| crystal | symmetry | functional | E_form [eV atom⁻¹] |
|---|---|---|---|
| ThSiI | #164 | r2SCAN+rVV10 | -1.08 |